According to r2SCAN, Pd replacing Si in hafnon (HfSiO4) has a nearest-neighbour Pd–O distance, charge state -1 of 1.89 angstrom, a displacement of Pd from the lattice site in charge state -1 of 0.49 angstrom, a nearest-neighbour Pd–O distance, charge state -2 of 1.89 angstrom, a displacement of Pd from the lattice site in charge state -2 of 0.70 angstrom, a nearest-neighbour Pd–O distance, charge state -3 of 1.96 angstrom and a displacement of Pd from the lattice site in charge state -3 of 0.87 angstrom. At the DD-RSH-CAM level, Pd replacing Ti in cubic perovskite SrTiO3 (remark: this charge state isn't settled) shows a nearest-neighbour Pd–O distance, charge state 0 of 1.97 angstrom, a displacement of Pd from the lattice site in charge state 0 of 0.00 angstrom, a nearest-neighbour Pd–O distance, charge state -2 of 2.12 angstrom, a displacement of Pd from the lattice site in charge state -2 of 0.00 angstrom, a nearest-neighbour Pd–O distance, charge state -3 of 2.13 angstrom and a displacement of Pd from the lattice site in charge state -3 of 0.05 angstrom. At the DD-RSH-CAM level, interstitial Pd in ceria (CeO2) [Fm-3m] shows a nearest-neighbour Pd–O distance, charge state +4 of 2.01 angstrom, a nearest-neighbour Pd–O distance, charge state +2 of 2.03 angstrom, a nearest-neighbour Pd–O distance, charge state +1 of 2.24 angstrom, a nearest-neighbour Pd–O distance, charge state 0 of 2.42 angstrom and a nearest-neighbour Pd–O distance, charge state -1 of 2.43 angstrom. At the DD-RSH-CAM level, Pd replacing Zn in orthorhombic ordered Mg0.5Zn0.5O [Pmc2_1] (alloy with an ordered atomic arrangement) shows a nearest-neighbour Pd–O distance, charge state +2 of 1.98 angstrom, a displacement of Pd from the lattice site in charge state +2 of 0.28 angstrom, a nearest-neighbour Pd–O distance, charge state +1 of 2.02 angstrom, a displacement of Pd from the lattice site in charge state +1 of 0.05 angstrom, a nearest-neighbour Pd–O distance, charge state 0 of 2.12 angstrom and a displacement of Pd from the lattice site in charge state 0 of 0.12 angstrom.